Hf3Zr3Si2O16 [C2] / MACE-MPA-0+D3(BJ) (machine-learned potential) / lowest ω_opt(Γ) (< 0 if imaginary) 81.44 cm-1
AlB2-type ScB2 [P6/mmm] / PBEsol / lowest ω_opt(Γ) (< 0 if imaginary) 426.2 cm-1
As2 K2 Pb1 [Ibam, orthorhombic], at the lattice parameters of K2GeAs2 / PET-OMAD-S (machine-learned potential) / lowest ω_opt(Γ) (< 0 if imaginary) 48.80 cm-1
Ga2 In1 N4 Sb1 [P-42m, tetragonal] / LDA / lowest ω_opt(Γ) (< 0 if imaginary) 87.50 cm-1